* Sr₂NiRuO₆ in I4/m: DFT (r2SCAN) (remark: the magnetic order is undecided) largest atomic moment 1.55 μB, magnetisation 0.39 T, size of the spin polarisation at Fermi level 100 %, lead of parallel spins over the best other order 8 meV per magnetic atom
* ordered Mg₀.₅Zn₀.₅Pt(110) in I4/mmm: DFT (r2SCAN) work function 4.09 eV
* V13O31 in P-6: r²SCAN+D4 (remark: the magnetic order is undecided) largest atomic moment 0.60 μB, magnetisation 0.06 T, size of the spin polarisation at Fermi level 100 %
* CsIr₂B₂(101) in I4/mmm: r²SCAN+rVV10 work function 3.17 eV
* ScAlWO6 in P-31c: DFT (r2SCAN) volume 10.7 Å³ per atom
* Cu₂Al₄S₇ in C2, Ni_Cu: r²SCAN, against HSE06's band edges defect's donor level, below the conduction-band bottom 2.16 eV, defect's acceptor level, above the valence-band top 2.43 eV, defect's deepest level, from the nearer band edge 0.98 eV, peak energy of the acceptor's emission 1.93 eV, defect's classical barrier to capture 4.05 eV
* Ca₄PtO₆(112̄0) in R3̄c: DFT (r2SCAN) surface energy 0.99 J/m²
* Li₂WO₄·H₂O in P2₁: hybrid DFT (HSE06) calculated least direct gap 6.87 eV, calculated band gap with spin-orbit coupling 6.83 eV
* Be₇H₁₂F₂ in P3₂: DFT (r2SCAN) shear modulus 26 GPa, Young's modulus 59 GPa
* Tl2Ta3HS6 in P63/mcm: DFT (r2SCAN) shear modulus 27 GPa, Young's modulus 70 GPa
* X2-Dy₂SiO₅: DFT (r2SCAN) shear modulus 59 GPa, Young's modulus 151 GPa
* SrCa₂GeS₄ in P2₁/c: DFT (r2SCAN) static permittivity that screens a point charge 15.7